Calculated properties

TASK predicts that the (110) surface of MgGa5 (C2/m) (11.0 Å film) (remark: doubtful) has a density of states within about 0.2 eV of the Fermi level of 0.306 states/eV per atom. DFT (PBEsol) predicts that Ti2Sn (No. 139) has a density of states within about 0.2 eV of the Fermi level of 1.066 states/eV per atom and a mean Fermi velocity of 1.877 10⁵ m/s. DFT (r2SCAN) predicts that a (001) film of Ti5O2 (about 8 Å thick, with Hf for the outermost Ti) has a density of states within about 0.2 eV of the Fermi level of 0.776 states/eV per atom. DFT (PBEsol) predicts that Ni3AuInBi (No. 156) has a density of states within about 0.2 eV of the Fermi level of 0.444 states/eV per atom, a shear modulus (Hill average) of 30.90 GPa, a Young's modulus (Hill average) of 86.37 GPa, an elastic constant C11 of 193.9 GPa, an elastic constant C12 of 126.2 GPa and an elastic constant C13 of 101.7 GPa. DFT (PBEsol) gives TiCu2Al4 (R3m) a density of states within about 0.2 eV of the Fermi level of 0.499 states/eV per atom. hybrid DFT (HSE06) gives the (1 0 1) face of Ca2Rh (No. 140) (thickness t = 6.9 Å) a density of states within about 0.2 eV of the Fermi level of 0.647 states/eV per atom. vdW-DF3-opt1 gives the (1 0 0) face of Rh2ZnIn2 (No. 127) (thickness t = 13.0 Å) a density of states within about 0.2 eV of the Fermi level of 0.486 states/eV per atom. DFT (r2SCAN) predicts that the (0 0 1) face of Au6Cu5In (No. 10) (thickness t = 6.6 Å) (remark: doubtful) has a density of states within about 0.2 eV of the Fermi level of 0.412 states/eV per atom.